When MgZn₂CdTeSSe₂ [Pm] is calculated with PBEsol+D3(BJ), the formation energy is -0.66 eV/atom.

We ran r2SCAN+D3(BJ)-ATM on K₂Li₂ZrSe₄ [C2/m] (remark: doubtful) and found that its electron effective mass is 0.49 m_e.

When AgSn [Cmcm] is calculated with GGA-PBEsol, the volume is 21.4 Å³/atom.

When CsRbLi₂SnSe₄ [P2] is calculated with r2SCAN meta-GGA, the hole mass (harmonic mean over directions) is 1.260 m_e.

We ran r2SCAN meta-GGA on W₂Ru₃Ir₃ [P6̄m2] and found that its resistivity at 300 K is 10.8 μΩ cm.

We ran r2SCAN meta-GGA on ordered Mg₀.₂Cd₀.₈Se [R3m] ((0001) biaxial strain, ε = +1.2%) and found that its lowest optical phonon at the zone centre (negative if imaginary) is 25.50 cm⁻¹.

When W₃IrPt₂ [P4/mmm] is calculated with GGA-PBEsol (remark: without LO-TO splitting), the highest zone-center phonon is 189 cm-1.

When RbTaF3 [Pm-3m] (-0.75% biaxial strain in the (001) plane) is calculated with HSE06 hybrid DFT, the lowest optical phonon at the zone centre (negative if imaginary) is 71.51 cm⁻¹.